Calculated properties

We ran PBEsol on YSc4GaN6 in P4mm (+2% uniaxial strain along [001], other dimensions held) and found that its elastic strain energy is 3.483 meV/atom and its uniaxial stress σ (positive in tension) is 4.904 GPa. We ran PBE on TaSbO₅ in Pm, No. 6 ([010] axis strained uniaxially by +3.6%) and found that its elastic strain energy is 30.08 meV/atom and its uniaxial stress σ (positive in tension) is 18.84 GPa. We ran LDA on SnGe2Si3N8 in C2/m (+3.6% uniaxial strain along [100], other dimensions held) and found that its elastic strain energy is 19.13 meV/atom and its uniaxial stress σ (positive in tension) is 17.05 GPa. We ran PET-OMat-S+D3(BJ) (machine-learned potential) on Cs₄CdPb₃Br₁₂ in Im3̄m, No. 229 (under biaxial strain of +2.4% in the (001) plane, other dimensions fixed) and found that its elastic strain energy is 7.457 meV/atom and its ⟨σ_∥⟩ (tension positive) is 1.178 GPa.